Computed values

Task: estimate the RPBE result for N diffusion along the coincidence interface of Rh(111) with N-terminated wurtzite AlN(000-1) (matched at 4:3 surface cells, rotated by 30°, AlN strained by -0.1% and -0.1%) (remark: the same calculation in r2SCAN missed its lab check; an idealized interface).
Answer: nitrogen interstitial migration energy in the [-101] direction 0.95 eV and nitrogen interstitial migration energy in the [1-21] direction 0.95 eV

Q: What does DFT (r2SCAN) give for N diffusion along the coincidence-site-lattice interface between Cu(111) and Ru(0001) (matched at 13:12 surface cells, rotated by 16.1°, Ru strained by -2.7% and -2.7%) (remark: this method missed its lab check; an idealized interface)?
A: The nitrogen interstitial migration energy in the [-101] direction is 1.24 eV and the nitrogen interstitial migration energy in the [1-21] direction is 1.24 eV.